First-principles data

r²SCAN + T-matrix and Boltzmann transport gives P on Mg's site in MgO (space group Fm-3m) (charge +1, no free-carrier scattering, 1e20 defects/cm³) (remark: this method missed its lab check on dopants that give free carriers; the defect's scattering is probably a little low) an average phonon-defect scattering rate at 2 THz due to force-constant changes only of 0.74 ns⁻¹, an average phonon-defect scattering rate at 3 THz due to force-constant changes only of 3.7 ns⁻¹, an average phonon-defect scattering rate at 4 THz due to force-constant changes only of 12 ns⁻¹, an average phonon-defect scattering rate at 6 THz due to force-constant changes only of 98 ns⁻¹, an average phonon-defect scattering rate at 8 THz due to force-constant changes only of 150 ns⁻¹ and an average phonon-defect scattering rate at 12 THz due to force-constant changes only of 180 ns⁻¹.
HSE06 (partly with r²SCAN force constants) + T-matrix and Boltzmann transport gives the point defect Ni_Ga in gallium nitride (1×10^20 uncharged defects per cm³, each with 3 unpaired electrons) (remark: the same calculation in r2SCAN missed its lab check; leaves out scattering by the defect's spin or reorientation) an average phonon-defect scattering rate at 1 THz due to force-constant changes only of 0.0037 ns⁻¹, an average phonon-defect scattering rate at 1.5 THz due to force-constant changes only of 0.020 ns⁻¹, an average phonon-defect scattering rate at 2 THz due to force-constant changes only of 0.065 ns⁻¹, an average phonon-defect scattering rate at 3 THz due to force-constant changes only of 0.35 ns⁻¹, an average phonon-defect scattering rate at 4 THz due to force-constant changes only of 1.5 ns⁻¹ and an average phonon-defect scattering rate at 6 THz due to force-constant changes only of 6.3 ns⁻¹.
PBEsol (partly with r²SCAN force constants) + T-matrix and Boltzmann transport gives the point defect Sb_B in c-boron nitride (uncharged defects, concentration 1×10^20 cm^-3) (remark: the same calculation in r2SCAN missed its lab check; from a small supercell, whose images affect the defect strongly) an average phonon-defect scattering rate at 3 THz due to force-constant changes only of 0.62 ns⁻¹, an average phonon-defect scattering rate at 4 THz due to force-constant changes only of 2.1 ns⁻¹, an average phonon-defect scattering rate at 6 THz due to force-constant changes only of 14 ns⁻¹, an average phonon-defect scattering rate at 8 THz due to force-constant changes only of 68 ns⁻¹, an average phonon-defect scattering rate at 12 THz due to force-constant changes only of 260 ns⁻¹ and an average phonon-defect scattering rate at 16 THz due to force-constant changes only of 170 ns⁻¹.
PBEsol (partly with r²SCAN force constants) + T-matrix and Boltzmann transport predicts that interstitial Al in zinc-blende GeSi (space group F-43m) (ordered model, charge +1, no free-carrier scattering, 1e20 defects/cm³) (remark: the same calculation in r2SCAN missed its lab check on dopants that give free carriers; from a small supercell, whose images affect the defect strongly; the real, disordered material conducts heat much less well) has an average phonon-defect scattering rate at 0.5 THz due to force-constant changes only of 0.0090 ns⁻¹, an average phonon-defect scattering rate at 1 THz due to force-constant changes only of 0.14 ns⁻¹, an average phonon-defect scattering rate at 1.5 THz due to force-constant changes only of 0.92 ns⁻¹, an average phonon-defect scattering rate at 2 THz due to force-constant changes only of 11 ns⁻¹, an average phonon-defect scattering rate at 3 THz due to force-constant changes only of 55 ns⁻¹ and an average phonon-defect scattering rate at 4 THz due to force-constant changes only of 43 ns⁻¹.
HSE06 (partly with r²SCAN force constants) + T-matrix and Boltzmann transport gives the point defect Er_Ga in β-gallium oxide (octahedral Ga position, charge q = 0, defect density 1e20 cm⁻³) (remark: the same calculation in r2SCAN missed its lab check; the longest shear waves are probably too slow) an average phonon-defect scattering rate at 1 THz due to force-constant changes only of 0.18 ns⁻¹.
r²SCAN + T-matrix and Boltzmann transport gives the point defect Al_C in cubic diamond (carbon) (q = -1, defect density 1×10²⁰ cm⁻³, without phonon-carrier scattering) (remark: this method missed its lab check on dopants that give free carriers) an average phonon-defect scattering rate at 4 THz due to force-constant changes only of 0.18 ns⁻¹, an average phonon-defect scattering rate at 6 THz due to force-constant changes only of 0.97 ns⁻¹, an average phonon-defect scattering rate at 8 THz due to force-constant changes only of 3.4 ns⁻¹, an average phonon-defect scattering rate at 12 THz due to force-constant changes only of 28 ns⁻¹, an average phonon-defect scattering rate at 16 THz due to force-constant changes only of 200 ns⁻¹ and an average phonon-defect scattering rate at 24 THz due to force-constant changes only of 94 ns⁻¹.
PBEsol (partly with r²SCAN force constants) + T-matrix and Boltzmann transport gives the point defect As_i in zinc blende silicon carbide (q = +5, defect density 1×10²⁰ cm⁻³, without phonon-carrier scattering) (remark: the same calculation in r2SCAN missed its lab check on dopants that give free carriers; the defect's scattering is probably a little low) an average phonon-defect scattering rate at 2 THz due to force-constant changes only of 0.57 ns⁻¹, an average phonon-defect scattering rate at 3 THz due to force-constant changes only of 3.9 ns⁻¹, an average phonon-defect scattering rate at 4 THz due to force-constant changes only of 24 ns⁻¹, an average phonon-defect scattering rate at 6 THz due to force-constant changes only of 140 ns⁻¹, an average phonon-defect scattering rate at 8 THz due to force-constant changes only of 180 ns⁻¹ and an average phonon-defect scattering rate at 12 THz due to force-constant changes only of 290 ns⁻¹.
r²SCAN + T-matrix and Boltzmann transport predicts that O on P's site in zinc-blende BP (space group F-43m) (neutral, 1 unpaired electron, 1e20 defects/cm³) (remark: this method missed its lab check; leaves out scattering by the defect's spin or reorientation) has an average phonon-defect scattering rate at 1.5 THz due to force-constant changes only of 0.067 ns⁻¹, an average phonon-defect scattering rate at 2 THz due to force-constant changes only of 0.22 ns⁻¹, an average phonon-defect scattering rate at 3 THz due to force-constant changes only of 1.2 ns⁻¹, an average phonon-defect scattering rate at 4 THz due to force-constant changes only of 4.9 ns⁻¹, an average phonon-defect scattering rate at 6 THz due to force-constant changes only of 58 ns⁻¹ and an average phonon-defect scattering rate at 8 THz due to force-constant changes only of 82 ns⁻¹.
r²SCAN + T-matrix and Boltzmann transport predicts that the point defect H_i in indium phosphide (q = -1, defect density 1×10²⁰ cm⁻³, without phonon-carrier scattering) (remark: this method missed its lab check on dopants that give free carriers; the defect's scattering is probably a little low; rough, as an atom is too loosely held to be harmonic) has an average phonon-defect scattering rate at 0.5 THz due to force-constant changes only of 2.5 ns⁻¹, an average phonon-defect scattering rate at 1 THz due to force-constant changes only of 100 ns⁻¹, an average phonon-defect scattering rate at 1.5 THz due to force-constant changes only of 24 ns⁻¹, an average phonon-defect scattering rate at 2 THz due to force-constant changes only of 48 ns⁻¹ and an average phonon-defect scattering rate at 3 THz due to force-constant changes only of 30 ns⁻¹.
PBEsol (partly with r²SCAN force constants) + T-matrix and Boltzmann transport predicts that the point defect Ga_Al in aluminum arsenide (uncharged defects, concentration 1×10^20 cm^-3) (remark: the same calculation in r2SCAN missed its lab check) has an average phonon-defect scattering rate at 0.5 THz due to force-constant changes only of 0.00026 ns⁻¹, an average phonon-defect scattering rate at 1 THz due to force-constant changes only of 0.0056 ns⁻¹, an average phonon-defect scattering rate at 1.5 THz due to force-constant changes only of 0.041 ns⁻¹, an average phonon-defect scattering rate at 2 THz due to force-constant changes only of 0.25 ns⁻¹, an average phonon-defect scattering rate at 3 THz due to force-constant changes only of 1.8 ns⁻¹ and an average phonon-defect scattering rate at 4 THz due to force-constant changes only of 0.81 ns⁻¹.
PBEsol (partly with r²SCAN force constants) + T-matrix and Boltzmann transport gives the point defect Sn_Si in beta-silicon nitride (q = -2, Sn relaxed off-site to a vacancy–interstitial-like geometry, no electron–phonon scattering, defect density 1e20 cm⁻³) (remark: the same calculation in r2SCAN missed its lab check on dopants that give free carriers; the defect's scattering is probably a little low; this method makes the pure crystal's conductivity far too high) an average phonon-defect scattering rate at 2 THz due to force-constant changes only of 1.6 ns⁻¹, an average phonon-defect scattering rate at 3 THz due to force-constant changes only of 19 ns⁻¹, an average phonon-defect scattering rate at 4 THz due to force-constant changes only of 22 ns⁻¹, an average phonon-defect scattering rate at 6 THz due to force-constant changes only of 160 ns⁻¹, an average phonon-defect scattering rate at 8 THz due to force-constant changes only of 190 ns⁻¹ and an average phonon-defect scattering rate at 12 THz due to force-constant changes only of 160 ns⁻¹.
r²SCAN + T-matrix and Boltzmann transport gives a substitutional vanadium atom in silicon (defect density 1e20 cm-3, -1 charge state, 2 unpaired spins, electron-phonon scattering not included) (remark: this method missed its lab check on dopants that give free carriers; leaves out scattering by the defect's spin or reorientation) an average phonon-defect scattering rate at 1 THz due to force-constant changes only of 0.17 ns⁻¹, an average phonon-defect scattering rate at 1.5 THz due to force-constant changes only of 0.93 ns⁻¹, an average phonon-defect scattering rate at 2 THz due to force-constant changes only of 3.4 ns⁻¹, an average phonon-defect scattering rate at 3 THz due to force-constant changes only of 43 ns⁻¹, an average phonon-defect scattering rate at 4 THz due to force-constant changes only of 210 ns⁻¹ and an average phonon-defect scattering rate at 6 THz due to force-constant changes only of 100 ns⁻¹.
HSE06 (partly with r²SCAN force constants) + T-matrix and Boltzmann transport predicts that C on O's site in monoclinic HfO2 (space group P21/c) (threefold O site, charge -2, no free-carrier scattering, 1e20 defects/cm³) (remark: the same calculation in r2SCAN missed its lab check on dopants that give free carriers; the defect's scattering is probably a little low; the host's anharmonic force constants fit less well than usual) has an average phonon-defect scattering rate at 1.5 THz due to force-constant changes only of 3.6 ns⁻¹, an average phonon-defect scattering rate at 2 THz due to force-constant changes only of 19 ns⁻¹, an average phonon-defect scattering rate at 3 THz due to force-constant changes only of 71 ns⁻¹, an average phonon-defect scattering rate at 4 THz due to force-constant changes only of 56 ns⁻¹, an average phonon-defect scattering rate at 6 THz due to force-constant changes only of 67 ns⁻¹ and an average phonon-defect scattering rate at 8 THz due to force-constant changes only of 88 ns⁻¹.
HSE06 (partly with r²SCAN force constants) + T-matrix and Boltzmann transport gives Ag on Al's site in wurtzite AlN (space group P63mc) (charge -2, no free-carrier scattering, 1e20 defects/cm³) (remark: the same calculation in r2SCAN missed its lab check on dopants that give free carriers; the defect's scattering is probably a little low; from a small supercell, whose images affect the defect strongly) an average phonon-defect scattering rate at 2 THz due to force-constant changes only of 0.52 ns⁻¹, an average phonon-defect scattering rate at 3 THz due to force-constant changes only of 3.4 ns⁻¹, an average phonon-defect scattering rate at 4 THz due to force-constant changes only of 34 ns⁻¹, an average phonon-defect scattering rate at 6 THz due to force-constant changes only of 110 ns⁻¹, an average phonon-defect scattering rate at 8 THz due to force-constant changes only of 140 ns⁻¹ and an average phonon-defect scattering rate at 12 THz due to force-constant changes only of 140 ns⁻¹.
PBEsol (partly with r²SCAN force constants) + T-matrix and Boltzmann transport predicts that interstitial F in zinc-blende GaP (space group F-43m) (charge -1, no free-carrier scattering, 1e20 defects/cm³) (remark: the same calculation in r2SCAN missed its lab check on dopants that give free carriers; the defect's scattering is probably a little low) has an average phonon-defect scattering rate at 0.5 THz due to force-constant changes only of 0.012 ns⁻¹, an average phonon-defect scattering rate at 1 THz due to force-constant changes only of 0.22 ns⁻¹, an average phonon-defect scattering rate at 1.5 THz due to force-constant changes only of 1.8 ns⁻¹, an average phonon-defect scattering rate at 2 THz due to force-constant changes only of 31 ns⁻¹ and an average phonon-defect scattering rate at 3 THz due to force-constant changes only of 53 ns⁻¹.
PBEsol (partly with r²SCAN force constants) + T-matrix and Boltzmann transport gives the point defect Y_In in indium gallium zinc oxide (space group R3m, No. 160) (ordered model, charge q = 0, n_def = 1×10²⁰ cm⁻³) (remark: the same calculation in r2SCAN missed its lab check; the real, disordered material conducts heat much less well) an average phonon-defect scattering rate at 0.5 THz due to force-constant changes only of 0.0020 ns⁻¹, an average phonon-defect scattering rate at 1 THz due to force-constant changes only of 0.030 ns⁻¹, an average phonon-defect scattering rate at 1.5 THz due to force-constant changes only of 0.14 ns⁻¹, an average phonon-defect scattering rate at 2 THz due to force-constant changes only of 1.6 ns⁻¹, an average phonon-defect scattering rate at 3 THz due to force-constant changes only of 8.6 ns⁻¹ and an average phonon-defect scattering rate at 4 THz due to force-constant changes only of 16 ns⁻¹.
PBEsol (partly with r²SCAN force constants) + T-matrix and Boltzmann transport gives the point defect Mo_Zn in zinc oxide (q = +4, defect density 1×10²⁰ cm⁻³, without phonon-carrier scattering) (remark: the same calculation in r2SCAN missed its lab check on dopants that give free carriers; the defect's scattering is probably a little low; the change in the bonds probably reaches beyond the atoms calculated; rough, as a distortion around the defect is nearly unstable) an average phonon-defect scattering rate at 1.5 THz due to force-constant changes only of 99 ns⁻¹, an average phonon-defect scattering rate at 2 THz due to force-constant changes only of 210 ns⁻¹, an average phonon-defect scattering rate at 3 THz due to force-constant changes only of 140 ns⁻¹ and an average phonon-defect scattering rate at 4 THz due to force-constant changes only of 130 ns⁻¹.
PBEsol (partly with r²SCAN force constants) + T-matrix and Boltzmann transport gives Li on Sn's site in rutile SnO2 (space group P42/mnm) (charge -3, no free-carrier scattering, 1e20 defects/cm³) (remark: the same calculation in r2SCAN missed its lab check on dopants that give free carriers; the defect's scattering is probably a little low) an average phonon-defect scattering rate at 1.5 THz due to force-constant changes only of 8.0 ns⁻¹, an average phonon-defect scattering rate at 2 THz due to force-constant changes only of 110 ns⁻¹, an average phonon-defect scattering rate at 3 THz due to force-constant changes only of 91 ns⁻¹, an average phonon-defect scattering rate at 4 THz due to force-constant changes only of 110 ns⁻¹, an average phonon-defect scattering rate at 6 THz due to force-constant changes only of 150 ns⁻¹ and an average phonon-defect scattering rate at 8 THz due to force-constant changes only of 110 ns⁻¹.
r²SCAN + T-matrix and Boltzmann transport predicts that the point defect Cl_O in corundum (alumina) (q = +1, defect density 1×10²⁰ cm⁻³, without phonon-carrier scattering) (remark: this method missed its lab check on dopants that give free carriers; the defect's scattering is probably a little low) has an average phonon-defect scattering rate at 2 THz due to force-constant changes only of 0.24 ns⁻¹, an average phonon-defect scattering rate at 3 THz due to force-constant changes only of 1.3 ns⁻¹, an average phonon-defect scattering rate at 4 THz due to force-constant changes only of 4.5 ns⁻¹, an average phonon-defect scattering rate at 6 THz due to force-constant changes only of 53 ns⁻¹, an average phonon-defect scattering rate at 8 THz due to force-constant changes only of 110 ns⁻¹ and an average phonon-defect scattering rate at 12 THz due to force-constant changes only of 140 ns⁻¹.